Computed values

With r2SCAN ΔSCF on r2SCAN+rVV10 geometries, we obtain for a surface Al atom (bonded to 4 O, and to Cl of the adsorbate; 1.5 Å below the adsorbate-free surface's top heavy atom) beside reacted SiHCl3 (split into Cl2H2OSi (with OH from the slab, with no bond to the surface) and Cl (on Al)) on amorphous Al2O3 with 7.2 OH per nm² (coverage 0.90 per nm²) (remark: its lab check passed, but had no case like this; one small patch, and a learned potential made the glass; the surface is metastable, as it has a lower form; other products may be lower) a core-level Al 2p3/2 binding-energy shift (relative to the substrate's own line) of 0.11 eV, an initial-state part of the Al 2p3/2 shift (relative to the substrate's own line) of 0.00 eV and a final-state (screening) part of the Al 2p3/2 shift (relative to the substrate's own line) of 0.11 eV.